Simulation summary

compound & symmetry & case & experimental value & theory & result \\
\hline
rhombohedral RbYS2 & #166 & -2% biaxial strain parallel to (0001) & - & PBEsol on HSE06 bands + spin-orbit coupling & electron mobility (directional average, 300 K) 40.16 cm² V⁻¹ s⁻¹; electron mobility (strain-plane average, 300 K) 44.43 cm² V⁻¹ s⁻¹; electron mobility μ_e normal to the strain plane at 300 K 31.60 cm² V⁻¹ s⁻¹ \\
rock-salt SrTe & Fm-3m & - & - & PBEsol on HSE06 bands + spin-orbit coupling & electron mobility (directional average, 300 K) 71.04 cm² V⁻¹ s⁻¹; one-third of the trace of the hole mobility tensor at 300 K 53.53 cm² V⁻¹ s⁻¹ \\
hexagonal GeSiC2 & #187 & strained +1.5% in shear between [11-20] and [0001] & - & PBEsol on HSE06 bands + spin-orbit coupling & electron mobility (directional average, 300 K) 158.2 cm² V⁻¹ s⁻¹; one-third of the trace of the hole mobility tensor at 300 K 49.80 cm² V⁻¹ s⁻¹ \\
w-BN & #186 & strained +3% in shear between [1-100] and [0001] & BN (cubic, F-43m): hole mobility 500 cm²/(V s) (5e+18 carriers per cm³, Hall mobility, p-type); unstrained BN (cubic, F-43m): electron mobility 200 cm²/(V s) (300 K) & PBEsol on HSE06 bands + spin-orbit coupling & electron mobility (directional average, 300 K) 2564 cm² V⁻¹ s⁻¹; one-third of the trace of the hole mobility tensor at 300 K 682.4 cm² V⁻¹ s⁻¹ \\